Computed values

Formula	Symmetry	Case	Functional	Calculated band gap [eV]	experimental value
BiGeSbTe4	R3m, no. 160	-	DFT (PBEsol)	0.3	BiGeSbTe4 (trigonal, R-3m): band gap 0.2 eV
CuIn2	C2/m	(010) surface, 8.9 Å film	DFT-LDA	0.0	-
Li<sub>2</sub>SnN<sub>2</sub>	P-3m1, No. 164	(10-11)-oriented surface, 5.1 Å thick	PBE0@PBE	2.5	-
CaBe2P2	C2/m	-	WC	0.7	-
Mo<sub>2</sub>AsP	Pmn2<sub>1</sub>, No. 31	(100)-oriented surface, 5.0 Å thick	DFT-LDA	0.0	-
Sc2CSe	R-3m	-	revPBE	0.0	-
Al<sub>2</sub>PAs	R3m, No. 160	(11-20)-oriented surface, 9.9 Å thick	HSE06 hybrid DFT	1.5	-
α-cristobalite SiO2	P41212	(001) surface, 8.8 Å film	vdW-DF-cx	3.5	bulk SiO2 (hexagonal, P3121): band gap 8.9 eV (direct)
Al<sub>2</sub>GaAs<sub>3</sub>	Imm2, No. 44	(010)-oriented surface, 6.1 Å thick	RPBE	0.4	-
TaV<sub>2</sub>NbO<sub>10</sub>	Amm2, No. 38	-	HSE06 hybrid DFT	2.8	-
CsRbAu<sub>2</sub>	P4/mmm, No. 123	-	DFT-LDA	0.0	-
Ga-I	-	(010)-oriented surface, 7.7 Å thick	PBE+D3(BJ)	0.0	bulk Ga (Cmce): band gap 0 eV (a metal, no gap)